Computed values

compound	symmetry	case	theory	result
Mn2Ga3	P4/m	Ga-site Zn (ZnGa) (next to 8 Ga and 4 Mn), on 1 of 18 sublattice sites	r2SCAN+rVV10	density of states within about 0.4 eV of the Fermi level 0.427 states/eV per atom; spin polarisation near the Fermi level -18.27 %; net spin moment of the cell 36.83 μB; largest spin moment on one atom 3.309 μB
Sr2Pt4Zn3Al	P-4m2	Pt-site Cu (CuPt) (site 2 of 3), 25% Cu-doped	PBEsol+SOC	density of states within about 0.4 eV of the Fermi level 0.420 states/eV per atom
CrIr5	P4/mmm	Ir-site Ru (RuIr) (site 2 of 3), on 1 of 45 sublattice sites	PBEsol	density of states within about 0.4 eV of the Fermi level 0.927 states/eV per atom
In2GeGa2Te5	Cm	Ga-site Pb (PbGa) (site 2 of 2), on 1 of 6 sublattice sites	HSE06	density of states within about 0.4 eV of the Fermi level 0.257 states/eV per atom